Computed values

At the PET-OMat-S (machine-learned potential) level, TaTi₃Co₁₂ [Immm, No. 71] shows a VRH shear modulus G of 78.48 GPa, a Young's modulus (Voigt–Reuss–Hill average) of 205.8 GPa, a frequency of the highest optical mode at Γ in the computed cell of 265.5 cm^-1, a mixing enthalpy with respect to I4/mmm TiCo₃ and I4/mmm TaCo₃ of 2.359 meV per atom, a ν_VRH of 0.311 and an isotropic aggregate V_P of 5.619 km s⁻¹.